First-principles data

amorphous GeO2, reaction Ge-O + HF → Ge-F + H-O of one molecule with one Ge-O bond, at one 1.76 Å bond picked as typical, with the attacked Ge bonded to O at 1.75, O at 1.76, O at 1.77 and O at 1.77 Å, and the leaving O to 2 Ge at an angle of 126° to the bond
functional: transition-state theory on r2SCAN+rVV10
remark: not checked against measurements; a learned potential made the glass; the attacked bond doesn't fully break; no tunnelling or back reaction
log10 prefactor (s⁻¹, incl. ZPE term, 25 °C): 13.6
log10 of the rate constant in s⁻¹ from the pre-reaction complex at 400 °C: 5.4
decadic logarithm of the rate in s⁻¹, normalised per bond, with the dissolved molecules in equilibrium with 1 bar of gas at 400 °C: 2.5
log10 prefactor (s⁻¹, incl. ZPE term, 400 °C): 13.0
log10 of the rate constant in s⁻¹ from the pre-reaction complex at 900 °C: 8.4
decadic logarithm of the rate in s⁻¹, normalised per bond, with the dissolved molecules in equilibrium with 1 bar of gas at 900 °C: 3.8

amorphous phosphosilicate with a 1:8 phosphorus-to-silicon atom ratio (represented by Si32P4O74), reaction P-O + HF → P-F + H-O of one molecule with one P-O bond, at one 1.58 Å bond picked for a low transition state, with the attacked P bonded to 4 O, and the leaving O to 1 P and 1 Si at an angle of 137° to the bond
functional: transition-state theory on r2SCAN+rVV10
remark: not checked against measurements; the glass is a bond-switching model; other bonds change too; the highest of 2 saddles; the H passes by way of another atom; a higher saddle may lie on the way; no tunnelling or back reaction
log10 prefactor (s⁻¹, incl. ZPE term, 900 °C): 11.8

Si40C44H60 model of a-SiC:H at 42 at% H, reaction Si-H + NH3 → Si-NH2 + H2 of one molecule with one Si-H bond, at one 1.49 Å bond picked for a low transition state, with the attacked Si bonded to 1 H and 3 C, and the leaving H to 1 Si
functional: transition-state theory on r2SCAN+rVV10
remark: not checked against measurements; the glass is a bond-switching model; the highest of 2 saddles; rough, as the saddle's unstable mode wasn't resolved; no tunnelling or back reaction
log10 prefactor (s⁻¹, incl. ZPE term, 25 °C): 10.7
log10 of the rate constant in s⁻¹ from the pre-reaction complex at 400 °C: 0.1
decadic logarithm of the rate in s⁻¹, normalised per bond, with the dissolved molecules in equilibrium with 1 bar of gas at 400 °C: -3.4
log10 prefactor (s⁻¹, incl. ZPE term, 400 °C): 10.6
log10 of the rate constant in s⁻¹ from the pre-reaction complex at 900 °C: 4.5
decadic logarithm of the rate in s⁻¹, normalised per bond, with the dissolved molecules in equilibrium with 1 bar of gas at 900 °C: 0.2

SiO2 in non-crystalline form, reaction Si-O + H2O → Si-OH + H-O of one molecule with one Si-O bond, at one 1.63 Å bond picked for a low transition state, with the attacked Si bonded to 4 O, and the leaving O to 2 Si at an angle of 117° to the bond
functional: transition-state theory on r2SCAN+rVV10
remark: not checked against measurements; a learned potential made the glass; the attacked bond doesn't fully break; no tunnelling or back reaction
log10 prefactor (s⁻¹, incl. ZPE term, 25 °C): 12.9
log10 of the rate constant in s⁻¹ from the pre-reaction complex at 400 °C: 5.9
decadic logarithm of the rate in s⁻¹, normalised per bond, with the dissolved molecules in equilibrium with 1 bar of gas at 400 °C: 2.5
log10 prefactor (s⁻¹, incl. ZPE term, 400 °C): 11.8
log10 of the rate constant in s⁻¹ from the pre-reaction complex at 900 °C: 8.1
decadic logarithm of the rate in s⁻¹, normalised per bond, with the dissolved molecules in equilibrium with 1 bar of gas at 900 °C: 3.8

amorphous Si42C10O64 cell representing H-free SiOC with 9 at.% C, reaction Si-C + H2 → Si-H + H-C of one molecule with one Si-C bond, at one 1.92 Å bond picked as typical, with the attacked Si bonded to 2 O and 2 C, and the leaving C to 4 Si at angles of 100°, 110° and 113° to the bond
functional: transition-state theory on r2SCAN+rVV10
remark: not checked against measurements; the glass is a bond-switching model; other bonds change too; no tunnelling or back reaction
log10 prefactor (s⁻¹, incl. ZPE term, 25 °C): 14.0
log10 of the rate constant in s⁻¹ from the pre-reaction complex at 400 °C: 1.6
decadic logarithm of the rate in s⁻¹, normalised per bond, with the dissolved molecules in equilibrium with 1 bar of gas at 400 °C: -16.9
log10 prefactor (s⁻¹, incl. ZPE term, 400 °C): 13.4
log10 of the rate constant in s⁻¹ from the pre-reaction complex at 900 °C: 6.4
decadic logarithm of the rate in s⁻¹, normalised per bond, with the dissolved molecules in equilibrium with 1 bar of gas at 900 °C: -7.0

amorphous hydrogenated silicon carbonitride (a-SiCN:H) containing 39 at.% hydrogen (Si36N22C28H54 model), reaction Si-C + H2O → Si-OH + H-C of one molecule with one Si-C bond, at one 1.89 Å bond picked for a low product, with the attacked Si bonded to 1 H, 1 N and 2 C, and the leaving C to 1 H and 3 Si at angles of 90°, 110° and 146° to the bond
functional: transition-state theory on r2SCAN+rVV10
remark: not checked against measurements; the glass is a bond-switching model; no tunnelling or back reaction
log10 prefactor (s⁻¹, incl. ZPE term, 25 °C): 12.5
log10 of the rate constant in s⁻¹ from the pre-reaction complex at 400 °C: -2.0
decadic logarithm of the rate in s⁻¹, normalised per bond, with the dissolved molecules in equilibrium with 1 bar of gas at 400 °C: -4.4
log10 prefactor (s⁻¹, incl. ZPE term, 400 °C): 11.2
log10 of the rate constant in s⁻¹ from the pre-reaction complex at 900 °C: 3.2
decadic logarithm of the rate in s⁻¹, normalised per bond, with the dissolved molecules in equilibrium with 1 bar of gas at 900 °C: 0.0

hydrogenated a-Si containing 10 atomic percent hydrogen (represented by H12Si108), reaction Si-H + HF → Si-F + H2 of one molecule with one Si-H bond, at one 1.49 Å bond picked for a low transition state, with the attacked Si bonded to H at 1.49, H at 1.49, Si at 2.30 and Si at 2.30 Å, and the leaving H to Si at 1.49 Å, the 2nd of 2 such
functional: transition-state theory on r2SCAN+rVV10
remark: not checked against measurements; a learned potential made the glass; other bonds change too; the highest of 2 saddles; no tunnelling or back reaction
log10 prefactor (s⁻¹, incl. ZPE term, 25 °C): 12.7
log10 of the rate constant in s⁻¹ from the pre-reaction complex at 400 °C: 0.9
log10 prefactor (s⁻¹, incl. ZPE term, 400 °C): 11.8
log10 of the rate constant in s⁻¹ from the pre-reaction complex at 900 °C: 5.3
log10 prefactor (s⁻¹, incl. ZPE term, 900 °C): 11.5

amorphous SiOCN with 11% H (modelled as Si40O40N18C10H14), reaction Si-O + H2 → Si-H + H-O of one molecule with one Si-O bond, at one 1.63 Å bond picked as typical, with the attacked Si bonded to 2 O, 1 N and 1 C, and the leaving O to 2 Si at an angle of 126° to the bond
functional: transition-state theory on r2SCAN+rVV10
remark: not checked against measurements; the glass is a bond-switching model; the attacked bond doesn't fully break; no tunnelling or back reaction
log10 prefactor (s⁻¹, incl. ZPE term, 900 °C): 10.7

organosilica glass (SiCOH) with Si:CH3 = 3:2 (model composition Si27C18O45H54), reaction Si-CH3 + HCl → Si-Cl + CH4 of one molecule with one Si-CH3 bond, at one 1.84 Å bond picked as typical, with the attacked Si bonded to 3 O and 1 C, and the leaving C to 3 H and 1 Si at angles of 111°, 111° and 111° to the bond
functional: transition-state theory on r2SCAN+rVV10
remark: not checked against measurements; the glass is a bond-switching model; no tunnelling or back reaction
log10 prefactor (s⁻¹, incl. ZPE term, 900 °C): 12.8

amorphous GeS2, reaction Ge-S + H2O → Ge-OH + H-S of one molecule with one Ge-S bond, at one 2.23 Å bond picked as typical, with the attacked Ge bonded to 4 S, and the leaving S to 2 Ge at an angle of 109° to the bond
functional: transition-state theory on r2SCAN+rVV10
remark: not checked against measurements; a learned potential made the glass; other bonds change too; includes the molecule's move from another atom, where it may react more easily; rough, as the saddle's unstable mode wasn't resolved; no tunnelling or back reaction
log10 prefactor (s⁻¹, incl. ZPE term, 25 °C): 13.3
log10 of the rate constant in s⁻¹ from the pre-reaction complex at 400 °C: 4.9
log10 prefactor (s⁻¹, incl. ZPE term, 400 °C): 12.6
log10 of the rate constant in s⁻¹ from the pre-reaction complex at 900 °C: 7.9
log10 prefactor (s⁻¹, incl. ZPE term, 900 °C): 12.4

carbon-doped oxide (SiCOH) with one CH3 per Si (amorphous Si22C22O33H66 model), reaction Si-CH3 + NH3 → Si-NH2 + CH4 of one molecule with one Si-CH3 bond, at one 1.84 Å bond picked for a low product, with the attacked Si bonded to 3 O and 1 C, and the leaving C to 3 H and 1 Si at angles of 110°, 112° and 112° to the bond
functional: transition-state theory on r2SCAN+rVV10
remark: not checked against measurements; the glass is a bond-switching model; no tunnelling or back reaction
log10 prefactor (s⁻¹, incl. ZPE term, 25 °C): 13.9
log10 of the rate constant in s⁻¹ from the pre-reaction complex at 400 °C: -7.4
decadic logarithm of the rate in s⁻¹, normalised per bond, with the dissolved molecules in equilibrium with 1 bar of gas at 400 °C: -12.2
log10 prefactor (s⁻¹, incl. ZPE term, 400 °C): 12.8
log10 of the rate constant in s⁻¹ from the pre-reaction complex at 900 °C: 0.9
decadic logarithm of the rate in s⁻¹, normalised per bond, with the dissolved molecules in equilibrium with 1 bar of gas at 900 °C: -4.5

organosilicate glass (SiCOH) with 25% of its bridges as Si-CH2-Si (Si32C16O48H32 model), reaction Si-O + H2O → Si-OH + H-O of one molecule with one Si-O bond, at one 1.62 Å bond picked for a low product, with the attacked Si bonded to 4 O, and the leaving O to 2 Si at an angle of 162° to the bond
functional: transition-state theory on r2SCAN+rVV10
remark: not checked against measurements; the glass is a bond-switching model; no tunnelling or back reaction
log10 prefactor (s⁻¹, incl. ZPE term, 900 °C): 12.1

borophosphosilicate glass (BPSG) with 3 B and 2 P atoms per 14 Si atoms (Si28B6P4O75 cell), reaction B-O + HCl → B-Cl + H-O of one molecule with one B-O bond, at one 1.37 Å bond picked for a low transition state, with the attacked B bonded to 3 O, and the leaving O to 1 B and 1 Si at an angle of 118° to the bond
functional: transition-state theory on r2SCAN+rVV10
remark: not checked against measurements; the glass is a bond-switching model; the attacked bond doesn't fully break; no tunnelling or back reaction
log10 prefactor (s⁻¹, incl. ZPE term, 900 °C): 12.5

a-SiN:H with 20 at.% H (Si44N62H26 model), reaction Si-N + H2O → Si-OH + H-N of one molecule with one Si-N bond, at one 1.8 Å bond picked as typical, with the attacked Si bonded to 4 N, and the leaving N to 3 Si at angles of 113° and 140° to the bond
functional: transition-state theory on r2SCAN+rVV10
remark: not checked against measurements; the glass is a bond-switching model; the attacked bond doesn't fully break; no tunnelling or back reaction
log10 prefactor (s⁻¹, incl. ZPE term, 25 °C): 14.8
log10 of the rate constant in s⁻¹ from the pre-reaction complex at 400 °C: -2.9
log10 prefactor (s⁻¹, incl. ZPE term, 400 °C): 13.7
log10 of the rate constant in s⁻¹ from the pre-reaction complex at 900 °C: 3.9
log10 prefactor (s⁻¹, incl. ZPE term, 900 °C): 13.4

amorphous Zr2Al2O7, reaction Al-O + NH3 → Al-NH2 + H-O of one molecule with one Al-O bond, at one 1.79 Å bond picked for a low product, with the attacked Al bonded to 4 O, and the leaving O to 2 Al and 1 Zr at angles of 112° and 135° to the bond
functional: transition-state theory on r2SCAN+rVV10
remark: not checked against measurements; a learned potential made the glass; other bonds change too; includes the molecule's move from another atom, where it may react more easily; rough, as the saddle's unstable mode wasn't resolved; the attacked bond doesn't fully break; no tunnelling or back reaction
log10 prefactor (s⁻¹, incl. ZPE term, 25 °C): 15.2
log10 prefactor (s⁻¹, incl. ZPE term, 400 °C): 14.2
log10 prefactor (s⁻¹, incl. ZPE term, 900 °C): 14.0

borosilicate glass with four B to 15 Si (modelled as Si30B8O72), reaction Si-O + HF → Si-F + H-O of one molecule with one Si-O bond, at one 1.61 Å bond picked as typical, with the attacked Si bonded to 4 O, and the leaving O to 2 Si at an angle of 148° to the bond
functional: transition-state theory on r2SCAN+rVV10
remark: not checked against measurements; the glass is a bond-switching model; no tunnelling or back reaction
log10 prefactor (s⁻¹, incl. ZPE term, 900 °C): 11.7

a-SiO2 with OH:Si = 1:6 (Si36O75H6 cell), reaction Si-OH + HF → Si-F + H2O of one molecule with one Si-OH bond, at one 1.62 Å bond picked for a low transition state, with the attacked Si bonded to 4 O, and the leaving O to 1 H and 1 Si at an angle of 118° to the bond
functional: transition-state theory on r2SCAN+rVV10
remark: not checked against measurements; the glass is a bond-switching model; the highest of 2 saddles; no tunnelling or back reaction
log10 prefactor (s⁻¹, incl. ZPE term, 900 °C): 12.7

F-doped silicon oxide (SiOF) with 7 at.% F (amorphous Si36F8O68 model), reaction Si-F + H2 → Si-H + HF of one molecule with one Si-F bond, at one 1.59 Å bond picked for a low transition state, with the attacked Si bonded to F at 1.59, O at 1.60, O at 1.60 and O at 1.62 Å, and the leaving F to 1 Si
functional: transition-state theory on r2SCAN+rVV10
remark: not checked against measurements; the glass is a bond-switching model; no tunnelling or back reaction
log10 prefactor (s⁻¹, incl. ZPE term, 900 °C): 8.9

MgSiO3 in non-crystalline form, reaction Si-O + NH3 → Si-NH2 + H-O of one molecule with one Si-O bond, at one 1.56 Å bond picked for a low transition state and for a low product, with the attacked Si bonded to 4 O, and the leaving O to 1 Si and 1 Mg at an angle of 135° to the bond
functional: transition-state theory on r2SCAN+rVV10
remark: not checked against measurements; a learned potential made the glass; other bonds change too; includes the molecule's move from another atom, where it may react more easily; the attacked bond doesn't fully break; a higher saddle may lie on the way; no tunnelling or back reaction
log10 prefactor (s⁻¹, incl. ZPE term, 25 °C): 13.5
log10 prefactor (s⁻¹, incl. ZPE term, 400 °C): 12.9
log10 prefactor (s⁻¹, incl. ZPE term, 900 °C): 12.8

Si2N2O in non-crystalline form, reaction Si-N + NH3 → Si-NH2 + H-N of one molecule with one Si-N bond, at one 1.76 Å bond picked for a low transition state, with the attacked Si bonded to 2 O and 2 N, and the leaving N to 3 Si at angles of 116° and 130° to the bond
functional: transition-state theory on r2SCAN+rVV10
remark: not checked against measurements; a learned potential made the glass; rough, as the saddle's unstable mode wasn't resolved; no tunnelling or back reaction
log10 prefactor (s⁻¹, incl. ZPE term, 25 °C): 13.6
log10 of the rate constant in s⁻¹ from the pre-reaction complex at 400 °C: 9.0
decadic logarithm of the rate in s⁻¹, normalised per bond, with the dissolved molecules in equilibrium with 1 bar of gas at 400 °C: 0.6
log10 prefactor (s⁻¹, incl. ZPE term, 400 °C): 13.3
log10 of the rate constant in s⁻¹ from the pre-reaction complex at 900 °C: 10.7
decadic logarithm of the rate in s⁻¹, normalised per bond, with the dissolved molecules in equilibrium with 1 bar of gas at 900 °C: 2.3

a-SiBCN containing 8 at.% H (Si28B24N54C8H10 cell), reaction B-N + H2O → B-OH + H-N of one molecule with one B-N bond, at one 1.49 Å bond picked as typical, with the attacked B bonded to 2 N and 1 C, and the leaving N to 1 B and 2 Si at angles of 104° and 129° to the bond
functional: transition-state theory on r2SCAN+rVV10
remark: not checked against measurements; the glass is a bond-switching model; no tunnelling or back reaction
log10 prefactor (s⁻¹, incl. ZPE term, 25 °C): 13.2
log10 prefactor (s⁻¹, incl. ZPE term, 400 °C): 12.2
log10 prefactor (s⁻¹, incl. ZPE term, 900 °C): 11.9

TiO2 in non-crystalline form, reaction Ti-O + H2O → Ti-OH + H-O of one molecule with one Ti-O bond, at one 2.02 Å bond picked as typical, with the attacked Ti bonded to 6 O, and the leaving O to 3 Ti at angles of 101° and 138° to the bond
functional: transition-state theory on r2SCAN+rVV10
remark: not checked against measurements; a learned potential made the glass; other bonds change too; includes the molecule's move from another atom, where it may react more easily; rough, as the saddle's unstable mode wasn't resolved; the attacked bond doesn't fully break; a higher saddle may lie on the way; no tunnelling or back reaction
log10 prefactor (s⁻¹, incl. ZPE term, 25 °C): 13.0
log10 prefactor (s⁻¹, incl. ZPE term, 400 °C): 13.0
log10 prefactor (s⁻¹, incl. ZPE term, 900 °C): 12.9

HfSiO4 in non-crystalline form, reaction Hf-O + NH3 → Hf-NH2 + H-O of one molecule with one Hf-O bond, at one 1.93 Å bond picked for a low transition state, with the attacked Hf bonded to 6 O, and the leaving O to 2 Hf at an angle of 144° to the bond
functional: transition-state theory on r2SCAN+rVV10
remark: not checked against measurements; a learned potential made the glass; other bonds change too; includes the molecule's move from another atom, where it may react more easily; the attacked bond doesn't fully break; no tunnelling or back reaction
log10 prefactor (s⁻¹, incl. ZPE term, 25 °C): 15.0
log10 prefactor (s⁻¹, incl. ZPE term, 400 °C): 13.8
log10 prefactor (s⁻¹, incl. ZPE term, 900 °C): 13.5

methylated silica glass (SiCOH) with three Si atoms per methyl group (simulation cell Si30C10O55H30), reaction Si-CH3 + H2O → Si-OH + CH4 of one molecule with one Si-CH3 bond, at one 1.83 Å bond picked for a low product, with the attacked Si bonded to 3 O and 1 C, and the leaving C to 3 H and 1 Si at angles of 109°, 112° and 113° to the bond
functional: transition-state theory on r2SCAN+rVV10
remark: not checked against measurements; the glass is a bond-switching model; no tunnelling or back reaction
log10 prefactor (s⁻¹, incl. ZPE term, 900 °C): 13.1